Simulation summary

We ran optB86b-vdW on r²SCAN geometries on Ti dissolved in Ir (space group Fm$\bar{3}$m) (remark: the same calculation in r2SCAN missed its lab check on differences between solutes; this route is in doubt) and found that its Q$_{vac}$ (equilibrium, from the most stable site) is 4.46 eV.

When dissolved Ru in Rh (space group Fm-3m) is calculated with PBEsol on r²SCAN geometries (remark: the same calculation in r2SCAN missed its lab check on differences between solutes), the Q$_{vac}$ (equilibrium, from the most stable site) is 4.55 eV.

We ran DFT-r2SCAN on Si dissolved in W (space group Im$\bar{3}$m) (remark: this method missed its lab check on differences between solutes) and found that its Q$_{vac}$ (equilibrium, from the most stable site) is 5.23 eV.

When Si dissolved in Mo (space group Im$\bar{3}$m) is calculated with RPBE on r²SCAN geometries (remark: the same calculation in r2SCAN missed its lab check on differences between solutes), the Q$_{vac}$ (equilibrium, from the most stable site) is 3.86 eV.

When Co dissolved in Cu (space group Fm$\bar{3}$m) is calculated with RPBE on r²SCAN geometries (remark: the same calculation in r2SCAN missed its lab check on differences between solutes), the Q$_{vac}$ (equilibrium, from the most stable site) is 1.75 eV.

We ran PBEsol on r²SCAN geometries on Ta dissolved in Re (space group P6$_3$/mmc) (remark: the same calculation in r2SCAN missed its lab check on differences between solutes) and found that its Q$_{vac}$ (equilibrium, from the most stable site) is 4.98 eV.

We ran optB86b-vdW on r²SCAN geometries on Ru dissolved in Zr (space group P6$_3$/mmc) (remark: the same calculation in r2SCAN missed its lab check on differences between solutes) and found that its Q$_{vac}$ (equilibrium, from the most stable site) is 2.79 eV.

When Ti dissolved in Ru (space group P6$_3$/mmc) is calculated with RPBE on r²SCAN geometries (remark: the same calculation in r2SCAN missed its lab check on differences between solutes), the Q$_{vac}$ (equilibrium, from the most stable site) is 4.66 eV.